C20H20Br4I2N4 (P-1)
functional: r2SCAN+rVV10
energy above the convex hull: 332 meV per atom
atomisation energy per atom: 4.56 eV/atom
mass density: 2.50 g/cm³
formation enthalpy with spin-orbit coupling: 0.019 eV/atom

C4H5FO2 (P21/c)
functional: HSE
calculated E_g (direct): 4.67 eV
calculated band gap with SOC: 4.67 eV

NaLa2WO6 (P21/c)
functional: r2SCAN+U
O 2p electron count per atom (filled states): 4.9
centre of gravity of the occupied O 2p states with respect to the top of the valence band: -4.09 eV

Cs2MgCrS4 (Fddd)
functional: r2SCAN+rVV10
calculated E_g (direct): 1.28 eV

ordered SrMg0.5Zn1.5 (Fmmm)
functional: r²SCAN
ħω_p: 4.59 eV
root-mean-square Fermi velocity: 5.30 ×10⁵ m/s
product of resistivity and mean free path: 13.8 ×10⁻¹⁶ Ω m²
smallest principal plasma frequency: 4.19 eV
maximum plasma energy ħω_p: 4.87 eV
best-axis ρλ: 12.7 ×10⁻¹⁶ Ω m²

Na2Sr(CO3)2 (R-3)
functional: r2SCAN+SOC
hole-band spin splitting: 0.00 meV
spin-splitting parameter α of the valence band: 0.00 eV Å
conduction band spin-splitting energy: 0.00 meV
CB spin-splitting coefficient α: 0.00 eV Å

Al(NH3)3Cl3 (P-1)
functional: r2SCAN+rVV10
energy above the convex hull: 0.0 meV per atom
atomisation energy per atom: 3.60 eV/atom
mass density: 1.80 g/cm³

BaSr2TeO6 (P21/c)
functional: r²SCAN
bandgap pressure coefficient α_P: 68.0 meV/GPa
calculated ∂E_g/∂(ln V): -6.65 eV
calculated rate of change of the minimum vertical gap with the natural logarithm of volume: -7.69 eV
bulk modulus (K): 97.8 GPa